Mg₃PtN (magnesium platinum nitride) (space group Pm3̄m, #221)
functional: r²SCAN
elastic stiffness C11: 188 GPa
elastic stiffness C12: 65.9 GPa
elastic stiffness C44: 64.1 GPa

Sc₆SeO₁₂ (space group R3̄, #148)
functional: HSE
calculated Eg^dir: 4.55 eV
bandgap calculated with spin–orbit coupling (SOC): 4.55 eV

CsCaPuBr6 (space group P-31c)
functional: r²SCAN+U
Ca NQCC (absolute value): 0.105 MHz
highest-frequency Ca NQR line: 0.023 MHz
Vzz at the Br nucleus: -7.70 ×10²¹ V/m²
asymmetry parameter of the electric field gradient at Br: 0.80
Br NQCC (absolute value): 57.4 MHz
highest-frequency Br NQR line: 31.6 MHz

diarsenic triselenide (space group C2/m, #12)
functional: HSE06 + spin-orbit coupling
electron band mass: 0.18 m0
measured: As2Se3 (phase not stated): electron mass 0.36 m_e